First-principles data

r2SCAN run on Y2MgZn4Al3 (space group P-4m2) finished: plasma frequency = 5.05 eV, rms Fermi velocity = 7.64 ×10⁵ m/s, resistivity times mean free path = 15.5 ×10⁻¹⁶ Ω m², lowest plasma frequency = 4.86 eV, highest plasma frequency = 5.15 eV, resistivity times mean free path along best axis = 15.2 ×10⁻¹⁶ Ω m²